First-principles data

Formula & Symmetry & Case & lab value & Theory & Calculated band gap [eV] \\
\hline
Zr3CN2 & C2/m & C2/m order with 56% unlike pairs & - & PBEsol & 0.00 \\
V6O13 & C2/m & - & V6O13 (phase not stated): band gap 0.12 eV (100 K, insulating phase, approximate, angle-integrated photoemission gap, soft X-ray photoemission) & HSE03 & 0.00 \\